Computed values

## wurtzite beryllia, zinc dopant on a beryllium site, -2 charge state, 1 × 10²⁰ defects per cm³, at 300 K within the relaxation time approximation, excluding scattering by free carriers
HSE06 (partly with r2SCAN force constants) + T-matrix and Boltzmann transport results
remark: the same calculation in r2SCAN missed its lab check on dopants that give free carriers; the defect's scattering is probably a little low
vibrational frequency below which modes carry 50% of the phonon heat flux: 8.9 THz
mean free path below which phonons carry 50% of the heat: 29 nm

## elemental silicon-I, substitutional niobium, charge 0, spin 1/2, about D2d symmetry, nucleus: Si with 4 Si at 2.35 to 2.36 Å, 7.7 Å from the atom with the most spin, mean of 8 alike
DD-PBE0 on HSE06 geometries results
N↑ − N↓ in the atom's Voronoi cell: 0.001 electrons

## TaN (P-6m2), free-standing 0.99 nm diameter [10-10] nanowire, 36 atoms per repeat, as Ta18N18
PBEsol on rescaled r2SCAN geometries results
remark: this method missed its lab check on elements' work functions
work function: 4.17 eV

## gas-phase reaction ZnH(SMe) → ZnH + SMe
a collision-limit estimate on r2SCAN-D4//PBE0-D3(BJ) results
remark: not checked against measurements
upper limit of log10 k∞ (k∞ in s⁻¹) at 200 °C: -18.1
upper limit of log10 k∞ (k∞ in s⁻¹) at 300 °C: -12.0
upper limit of log10 k∞ (k∞ in s⁻¹) at 400 °C: -7.7

## gas-phase reaction Pd(hfac)2 → Pd(hfac) + hfac, hfac: hexafluoroacetylacetonato
a collision-limit estimate on ωB97M-V//PBE0-D3(BJ) results
remark: not checked against measurements; the functionals disagree widely
upper limit of log10 k∞ (k∞ in s⁻¹) at 200 °C: -12.9
upper limit of log10 k∞ (k∞ in s⁻¹) at 300 °C: -6.6
upper limit of log10 k∞ (k∞ in s⁻¹) at 400 °C: -2.2

## gaseous CClBr2, name: dibromochloromethyl radical
r2SCAN-D4//ωB97X-D3(BJ) results
remark: not checked against measurements
ionisation energy (vertical): 8.20 eV
EA (vertical): 0.73 eV
adiabatic electron affinity: 2.16 eV
anion vertical detachment energy: 3.09 eV

## free-standing SnO2(101) thin film (rutile, P42/mnm, 7 cation layers), no adsorbates
r2SCAN+rVV10 results
remark: not checked against measurements
average bond length in cation layer 1 from the surface (averaged over both surfaces): 2.042 angstrom
average bond length in cation layer 2 from the surface (averaged over both surfaces): 2.061 angstrom
average bond length in cation layer 3 from the surface (averaged over both surfaces): 2.062 angstrom
average bond length in cation layer 4 from the surface (averaged over both surfaces): 2.061 angstrom

## second saddle point along the reaction path for Si–O bond rupture by HF in water-solvated Si(OH)2F-OSiH3 (cluster model for SiO2), no further explicit waters, etchant at 1 mol/L, associative path; at this point: H transfer
ωB97M-V/SMD//B3LYP-D4 results
Si-O Wiberg bond order (bond to the leaving group): 0.44
partial charge on the central Si from IAO population analysis: 2.01 e
leaving-oxygen IAO charge: -0.95 e

## Li3Tl (Fm-3m), r2SCAN structure
r2SCAN+SOC + Boltzmann transport with a constant mean free path results
remark: not checked against measurements
relative resistivity change in a transverse magnetic field (orbital effect, averaged over three axes, B times mean free path of 100 T nm): 0.27 %
relative resistivity change in a transverse magnetic field (orbital effect, averaged over three axes, B times mean free path of 1000 T nm): 16 %
longitudinal orbital MR (three-axis average, field × mean free path = 100 T nm): 0.16 %
longitudinal orbital MR (three-axis average, field × mean free path = 1000 T nm): 9.7 %

## GaF3(01-12) at its fivefold site, ligand transfer F* + AlCl(CH3)2 → Cl* + AlF(CH3)2, which hands Cl to a top Ga atom (originally bonded to 5 F), 2.01 nm² cell
RPBE//r2SCAN+rVV10 results
remark: not checked against measurements; the ligand ends on another atom
overall reaction energy, separated reactants to separated products: -0.33 eV

## zirconium (P6_3/mmc), N at a vacancy trap site, N at a site neighboring 5 Zr
RPBE on rescaled r2SCAN geometries results
remark: not checked against measurements; a site further from the vacancy may bind it more
interstitial N–vacancy binding energy without zero-point correction (positive = attractive): -0.45 eV
trapping energy of interstitial nitrogen at the vacancy (positive if trapping is favourable, including r2SCAN zero-point energy): -0.44 eV

## O vacancy decorated with H and F near the interface of amorphous Al2O3 on amorphous InGaZnO4, in the amorphous Al2O3, 0.4 Å away from interface 2
TASK results
remark: one site in one model; a metastable level in HSE06; includes a wider rearrangement of the stack; the same calculation in HSE06 missed its lab check
+2/+1 CTL referenced to the VBM of amorphous InGaZnO4: 2.31 eV
+1/0 CTL referenced to the VBM of amorphous InGaZnO4: 1.57 eV